hexagonal boron nitride, O on the N site (ON), at the measured lattice, charge 0, spin 1/2, about Cs symmetry, nucleus: N with 3 B at 1.43 to 1.46 Å, 2.91 Å from the atom with the most spin, mean of 2 alike
functional: r²SCAN on HSE06 geometries
quadrupolar coupling constant CQ for nitrogen-14: 0.32 MHz
integrated spin magnetization in the atom's Voronoi volume: 0.003 electrons

disilicon dinitride oxide (Si2N2O) [Cmc2_1], vacant N site next to a vacant Si site (VN–VSi), charge +1, spin 1, about C1 symmetry, nucleus: N with 1 N at 1.40 Å and 2 Si at 1.82 to 1.95 Å, 5.05 Å from the atom with the most spin
functional: PBEsol on HSE06 geometries
remark: the sign means little, as η is near 1
quadrupolar coupling constant CQ for nitrogen-14: 4.03 MHz

2H-aluminum nitride, vacant N site next to interstitial H (Va_N–H_i), charge +1, spin 1/2, about C1 symmetry, nucleus: N with 4 Al at 1.86 to 1.89 Å, 1.86 Å from the atom with the most spin, mean of 2 alike
functional: r²SCAN on HSE06 geometries
remark: this charge is never the stable one; the sign means little, as η is near 1
quadrupolar coupling constant CQ for nitrogen-14: 0.20 MHz

beta-silicon nitride, vacant Si site (VSi), charge -1, spin 1/2, about C1 symmetry, nucleus: N with 3 Si at 1.73 to 1.75 Å, 2.85 Å from the atom with the most spin
functional: r²SCAN on HSE06 geometries
quadrupolar coupling constant CQ for nitrogen-14: -1.90 MHz
integrated spin magnetization in the atom's Voronoi volume: 0.024 electrons